First-principles data

Cu3Ti (space group Fm-3m, #225) by HSE06 → theoretical electronic band gap 0.0 eV
WNi2 (space group Immm, #71), +1% biaxial strain in the (001) plane by HSE06 → theoretical electronic band gap 0.0 eV
VW (space group P4/nmm) by GGA-PBEsol → theoretical electronic band gap 0.0 eV
alpha-CdSO4 by rMGGAC → theoretical electronic band gap 4.5 eV
CaZn3Al (space group I4mm, #107), at 2 GPa by HSE06 → theoretical electronic band gap 0.0 eV
AlGa3Se4Te2 (space group Cm, #8) by HSE06 → theoretical electronic band gap 1.7 eV
Ag2InBS4 (space group I-4, #82) by HSE06 → theoretical electronic band gap 2.2 eV
Sc2BiS (space group C2/m, #12) by GGA-PBEsol → theoretical electronic band gap 0.0 eV